| crystal | case | method | remark | binding energy offset of the tantalum 4f7/2 photoemission peak from the substrate's own peak [eV] |
|---|---|---|---|---|
| bare cubic TaN(100), distorted | surface Ta atom (bonded to 4 N, and to O of the adsorbate; 0.1 Å below the adsorbate-free surface's top heavy atom) beside adsorbed atomic O, coverage 0.65 per nm² | RPBE ΔSCF on r2SCAN+rVV10 geometries | its lab check passed, but had no case like this; the thin slab distorts; the surface is metastable, as it has a lower form; a lower magnetic state wasn't used; the slab is probably too thin, so it may be 0.4 eV off; a bond of the surface opens | 0.02 |